zinc-blende InAs, tellurium replacing arsenic, charge +1, no free-carrier scattering, 1e20 defects/cm³ / HSE06 (partly with r2SCAN force constants) + T-matrix and Boltzmann transport (remark: the same calculation in r2SCAN missed its lab check on dopants that give free carriers; the defect's scattering is probably a little low) / phonon thermal conductivity at room temperature with defect-induced force-constant changes but no mass difference 22.0 W m-1 K-1
diamond cubic Si, substitutional hafnium dopant, neutral, Hf relaxed off the site / HSE06 (partly with r2SCAN force constants) + T-matrix and Boltzmann transport (remark: the same calculation in r2SCAN missed its lab check; from a small supercell, whose images affect the defect strongly) / κ_lat(300 K) at a defect concentration of 1×10¹⁷ cm⁻³ 171 W m-1 K-1 / lattice component of the thermal conductivity at room temperature with 1 × 10¹⁸ defects per cm³ 156 W m-1 K-1 / κL at room temperature with 1 × 10¹⁹ defects/cm³ 108 W m-1 K-1 / phonon thermal conductivity at room temperature and a defect density of 1 × 10²⁰ cm⁻³ 44.2 W m-1 K-1
beta-Ga2O3 (C2/m), N on O's site, threefold (two tetrahedral Ga neighbors) O site, neutral, 1 unpaired electron, averaged over directions / HSE06 (partly with r2SCAN force constants) + T-matrix and Boltzmann transport (remark: the same calculation in r2SCAN missed its lab check; leaves out scattering by the defect's spin or reorientation) / κ_lat(300 K) at a defect concentration of 1×10¹⁷ cm⁻³ 16.2 W m-1 K-1 / lattice component of the thermal conductivity at room temperature with 1 × 10¹⁸ defects per cm³ 16.2 W m-1 K-1 / κL at room temperature with 1 × 10¹⁹ defects/cm³ 16.2 W m-1 K-1 / phonon thermal conductivity at room temperature and a defect density of 1 × 10²⁰ cm⁻³ 16.0 W m-1 K-1 / κL at room temperature with 1 × 10²¹ defects/cm³ 14.5 W m-1 K-1
wurtzite AlN, interstitial arsenic, charge -1, no free-carrier scattering, 1e20 defects/cm³, averaged over directions / HSE06 (partly with r2SCAN force constants) + T-matrix and Boltzmann transport (remark: the same calculation in r2SCAN missed its lab check on dopants that give free carriers; the defect's scattering is probably a little low; rough, as a distortion around the defect is nearly unstable) / lattice thermal conductivity at room temperature with defect scattering from force-constant changes only (defect mass neglected) 85.4 W m-1 K-1
rutile SnO2, nitrogen replacing oxygen, neutral, 1 unpaired electron, averaged over directions / r2SCAN + T-matrix and Boltzmann transport (remark: this method missed its lab check; leaves out scattering by the defect's spin or reorientation) / κ_lat(300 K) at a defect concentration of 1×10¹⁷ cm⁻³ 47.1 W m-1 K-1 / lattice component of the thermal conductivity at room temperature with 1 × 10¹⁸ defects per cm³ 47.1 W m-1 K-1 / κL at room temperature with 1 × 10¹⁹ defects/cm³ 47.0 W m-1 K-1 / phonon thermal conductivity at room temperature and a defect density of 1 × 10²⁰ cm⁻³ 45.6 W m-1 K-1 / κL at room temperature with 1 × 10²¹ defects/cm³ 36.9 W m-1 K-1
zinc-blende AlP, interstitial oxygen, charge -2, no free-carrier scattering, 1e20 defects/cm³ / HSE06 (partly with r2SCAN force constants) + T-matrix and Boltzmann transport (remark: the same calculation in r2SCAN missed its lab check on dopants that give free carriers; the defect's scattering is probably a little low) / lattice thermal conductivity at room temperature with defect scattering from force-constant changes only (defect mass neglected) 52.2 W m-1 K-1
cubic diamond (C), substitutional oxygen dopant, neutral, 2 unpaired electrons, 1e20 defects/cm³ / HSE06 (partly with r2SCAN force constants) + T-matrix and Boltzmann transport (remark: the same calculation in r2SCAN missed its lab check; leaves out scattering by the defect's spin or reorientation; from a small supercell, whose images affect the defect strongly) / lattice thermal conductivity at room temperature with a boundary scattering length of 20 nm 64.3 W m-1 K-1 / lattice thermal conductivity at room temperature with a boundary scattering length of 100 nm 176 W m-1 K-1 / lattice thermal conductivity at room temperature with a boundary scattering length of 1000 nm 388 W m-1 K-1
zincite (ZnO), antimony replacing zinc, charge +1, no free-carrier scattering, 1e20 defects/cm³, averaged over directions / r2SCAN + T-matrix and Boltzmann transport (remark: this method missed its lab check on dopants that give free carriers) / LTC at room temperature with the defect modelled solely by its mass difference ΔM 39.9 W m-1 K-1